| compound | symmetry | system | method | result | experimental value |
|---|---|---|---|---|---|
| potassium sodium nickel oxide K3Na3Ni4O8 | P1 | temperature: 300 | Boltzmann equation in the hybrid HSE06 | average phonon broadening relative to mode frequency at 300 K from the BTE with the HSE06 hybrid functional 4.09 %; relative coherence contribution to the lattice thermal conductivity at 300 K (BTE, HSE06) 26.38 % | - |
| vanadium oxide V2O5 | C2/c | temperature: 300 | Boltzmann equation in PET-MAD, on a structure that the potential relaxed and DFT didn't | Tr(κ_L)/3 at 300 K (BTE, ML interatomic potential) 5.56 W/m·K; MLIP-BTE lattice thermal conductivity κ_L in the best-conducting direction at 300 K 8.06 W/m·K; lowest directional lattice thermal conductivity at 300 K from the Boltzmann transport equation with a machine-learning interatomic potential 3.66 W/m·K; lattice thermal conductivity anisotropy ratio κ_max/κ_min at 300 K (BTE, machine-learned potential) 2.20; average lattice thermal conductivity without isotope scattering at 300 K from the Boltzmann transport equation with a machine-learned interatomic potential 5.56 W/m·K; MLIP-predicted mean relative line width of the phonon modes at 300 K from the Peierls-Boltzmann equation 2.73 % | V2O5 (Pmmn): thermal conductivity = 4.4 W/(m K) (298 K) |
| B2 Mg6 N1 | P-6m2 | - | r2SCAN meta-GGA | phonon-limited resistivity at 300 K along the most conductive direction (r2SCAN) 12.43 micro-ohm cm; ρ_max/ρ_min over crystal directions in r2SCAN 15.94; phonon-limited resistivity at 77 K from the Ziman formula (r2SCAN) 1.14 micro-ohm cm; temperature coefficient of the phonon-limited resistivity at 300 K in r2SCAN 0.484 % per K; Drude mean free time of electrons at 300 K from the r2SCAN functional 17.1 fs; unscreened plasma frequency ω_p from the r²SCAN functional 3.97 eV | - |
| N2 O5 Zr4(0 1 1) surface | Cc | - | r2SCAN meta-GGA | γ_surf 1.52 J/m2 | - |